First-principles data

Within HSE06, P on In's site near the interface of pseudomorphic In0.5Ga0.5As on InP(001) (6.8 Å into the InP from interface 1, at a site bonded to 4 P) (remark: one site in one model; this method missed its lab check) is found to have an isotropic P-31 hyperfine parameter of the atom with the largest spin population, charge +1 of 795.4 MHz.